Simulation summary

Task: estimate the HSE06 result for the Ge-Cu pair (Ge_Si–Cu_i) in quartz (silica) [P3221] (charge +2, spin 1/2, about C1 symmetry, nucleus: O with 1 Si at 1.68 Å, 1 Ge at 1.78 Å and 1 Cu at 2.16 Å, 2.16 Å from the atom with the most spin).
Answer: ¹⁷O isotropic hyperfine coupling constant -29.0 MHz, anisotropic part b of the ¹⁷O hyperfine interaction (A∥ = a_iso + 2b) -7.81 MHz, integrated spin magnetization in the atom's Voronoi volume 0.040 electrons, atomic s spin population ρ_s (PAW sphere) 0.004 electrons and site-projected net spin of p character (PAW sphere) 0.035 electrons